Simulation summary

## NiPb3P4 [I-42m]
LDA results
calculated band gap: 0.00 eV